Computed values

La2CuGa3 (P-6m2); r2SCAN; optical dielectric constant (real part, 633 nm): -2.0; ε2 at 633 nm: 14